When a surface Zn atom (bonded to 4 O; 1.3 Å below the adsorbate-free surface's top heavy atom; one of 2 alike) beside reacted acetylacetone (enol) (split into C5H7O2 (on Zn) and H (on O)) on hydroxylated wurtzite ZnO(0001), with 5.6 bridging OH per nm² (coverage 0.92 per nm²) is calculated with r2SCAN ΔSCF on r2SCAN+rVV10 geometries (remark: the slab has an unscreened polarization field; other products may be lower), the ΔBE_final(Zn 2p3/2) vs. substrate peak is 0.18 eV.